Simulation summary

Compound  Symmetry  Case  Functional  Theoretical smallest direct gap [eV]  expt.
BaSe  #225  with the lattice vectors of BaTe  rSCAN  2.756  unstrained BaSe (phase not stated): smallest direct gap = 3.66 eV (2 K, at X)